Simulation summary

* Rh in Fm-3m, Mg on Rh's site next to a vacancy of Rh, in the lowest form on its migration path: r2SCAN (remark: the same calculation in PBEsol missed its lab check) lowest eigenvalue of the elastic dipole tensor (positive for lattice expansion) -6.4 eV, intermediate principal elastic dipole component (sign convention: positive = expansive) -5.0 eV, largest eigenvalue of the defect force-dipole tensor (positive when the defect expands the lattice) -3.1 eV
* CCHCHCHCH(C)O adsorbed on Ru(10-11): RPBE//rev-vdW-DF2 (remark: the same calculation in rev-vdW-DF2 missed its lab check) formation energy relative to CH4(g), H2O(g) and H2(g) 7.82 eV
* amorphous InGaZnO4 quenched at 270 K/ps, O atom (bonded to 1 In, 1 Ga and 1 Zn; 2.77 Å from the defect) at an O vacancy holding one H (charge +1; as H on metal; the missing O was bonded to 1 In, 1 Ga and 2 Zn; nearest metals Ga at 1.9 Å, Zn at 2.0 Å, In at 2.1 Å, Zn at 2.6 Å and Ga at 3.5 Å): r2SCAN (remark: such values missed their lab check; a learned potential made the glass; the sign means little, as η is near 1) oxygen-17 quadrupolar coupling C_Q 4.57 MHz, EFG asymmetry parameter η 0.96
* hydrogenated amorphous carbon (a-C:H) with 36% H (modelled as C96H54), one HF molecule, at one cell's bottleneck, in a ring of 24 C atoms, centred 1.69 Å from the nearest atom of the undisturbed glass, closest contact H to C 1.76 Å: r2SCAN on r2SCAN+rVV10 geometries (remark: not checked against measurements; the glass is a bond-switching model) Ea for permeation (highest transition state on the easiest route through the glass vs. the free gas) 0.31 eV, Ea for diffusion (highest transition state on the easiest route through the glass vs. the most stable site) 0.75 eV